Computed values

DFT (PBEsol) predicts that Hf2InC (hafnium indium carbide) (space group #160) has a mean density of states in a window of roughly ±0.2 eV centred on E_F of 0.238 states/eV per atom, a mean magnitude of the group velocity on the Fermi surface of 6.196 10⁵ m/s, a free-carrier plasma energy averaged over all directions of 3.894 eV, a Drude plasma frequency for light polarized in the basal plane of 4.652 eV, an intraband plasma energy for polarisation parallel to the c axis of 1.480 eV and an orientationally averaged ρλ figure of merit of 22.24 10⁻¹⁶ Ω m². DFT (r2SCAN) gives TiPt2Ga (space group P63/mmc) a lowest optical-branch frequency at the BZ center (negative for an imaginary mode) of 45.02 1/cm. DFT (PBEsol) gives Sr4AgAu3P2Sb2 (space group #44) a mean density of states in a window of roughly ±0.4 eV centred on E_F of 0.237 states/eV per atom, a G_Hill of 32.83 GPa, a VRH-averaged elastic modulus E of 83.28 GPa, a Γ-point frequency of the computational cell's topmost phonon branch of 239.7 1/cm, a ΔE_mix vs. P-6m2 Sr2Ag2PSb and P-6m2 Sr2Au2PSb of 2.353 meV per atom and a ν_H of 0.268. HSE06+D3(BJ) predicts that TePI (space group #156) has a theoretical electronic band gap of 1.2 eV. BLYP gives MgMoAu2 (space group P4/mmm) a mean magnitude of the group velocity on the Fermi surface of 5.451 10⁵ m/s. DFT (r2SCAN) predicts that CaCdPH (space group #166) (lattice fixed to that of CaZnPH) has a ⟨d_NN⟩ of 2.201 angstrom and a mean distance between the Cd site and its first-shell neighbors of 1.869 angstrom. SCAN+rVV10 predicts that GaAl5Sb6 (space group #115) has a mean atomic volume of 29 A^3/atom. PET-OMat-S (machine-learned potential) predicts that Sr2Ca2Sb2S (space group I4/mmm) has a formation energy of -1.3 eV per atom. DFT (r2SCAN) gives K2ScSbTe3S (space group Pm) (remark: without LO-TO splitting) a maximum zone-center phonon frequency (no LO-TO splitting) of 247 1/cm. evGW@r²SCAN gives SrCaBr4 (space group #65) a theoretical electronic band gap of 8.1 eV. AM05 gives La6Cu3Ni (space group #38) a mean density of states in a window of roughly ±0.2 eV centred on E_F of 1.095 states/eV per atom. rVV10 predicts that TiMoReS6 (space group #8) has a mean density of states in a window of roughly ±0.2 eV centred on E_F of 0.203 states/eV per atom, a G_Hill of 32.39 GPa, a VRH-averaged elastic modulus E of 81.17 GPa and a ν_H of 0.253. DD-PBE0 gives CsAuF6 (cesium hexafluoroaurate) (space group #148) a theoretical smallest direct gap of 7.236 eV. DD-RSH-CAM predicts that MgScNO (space group #123) ([001] axis strained uniaxially by -1.2%) has a theoretical electronic band gap of 2.4 eV. DFT (r2SCAN) predicts that Na3Ag2AuF6 (space group #12) (+0.8% isotropic strain within the (001) plane) (remark: without LO-TO splitting) has a maximum zone-center phonon frequency (no LO-TO splitting) of 516 1/cm. DFT (PBEsol) gives Ca2Nb2O7 (calcium pyroniobate) (space group #12) a bulk modulus of 92 GPa.